Calculations on boundary diffusion of the substitutional-Si/Rh-site-vacancy pair along the Σ3 (112) symmetric tilt boundary with [1-10] tilt axis in CsCl-type RhAl with RPBE (remark: not checked against measurements; the defect's lowest form includes an antisite, and might come apart) yield an E_seg relative to the same defect in bulk RhAl (negative = bound) of -1.46 eV.
With LAK on r2SCAN geometries, we obtain for β-phase Ga2O3 (C2/m) doped on Ga sites to Nb/(Nb + Ga) = 1.67 at.% (6.3×10²⁰ Nb atoms/cm³) (periodic array of neutral dopants, site beside 6 O, at the undoped r2SCAN lattice, site symmetry m, no spin-orbit coupling) (remark: not checked against measurements; dopant states pin the Fermi level, so the carrier count is an estimate) a magnetic moment per impurity atom of 1.2 Bohr magnetons, an on-site magnetic moment of niobium of 0.93 Bohr magnetons and a spin moment on the atoms adjacent to Nb of 0.01 Bohr magnetons.